Crystal  Symmetry  Case  Functional  Remark  Electron effective mass m* [m_e]  experiment
trigonal Al2BN3  P3m1, no. 156  2 GPa  vdW-DF-cx  doubtful  0.67  -
LaAlTa2O8  C2  +2% biaxial strain in the (100) plane  r2SCAN  -  1.20  -
CuInSi2O6  C2/c  -  PBE  -  0.79  -
Ge2ZrSnO6  P4/mmm  -  PBE  -  0.31  -
monoclinic GeSi2O6  C2, no. 5  (001) in-plane biaxial strain of +2.4%  PBE  -  0.55  -
monoclinic Y4Ga3BN8  Pm, no. 6  in the unit cell of In4Ga3BN8  PBEsol  -  0.31  -
tetragonal Ba3PbHf2O9  P4/mmm, no. 123  -  r2SCAN  -  0.35  -
alpha-B6O  -  -3% uniaxial deformation along [0001]  PBEsol  -  0.34  -
trigonal CdZnTe2  P3m1, no. 156  -  BLYP  -  0.04  -
monoclinic Zr2As3NS12  Pm, no. 6  -  r2SCAN+rVV10  -  0.77  -
rhombohedral Li2HfMoO6  R3, no. 146  -  SCAN  doubtful  1.52  -
wurtzite AlSb  -  biaxially strained by +2.25% in the (0001) plane, cell otherwise fixed  PBE+D3  -  0.15  unstrained AlSb (zincblende, F-43m): electron mass = 0.39 m_e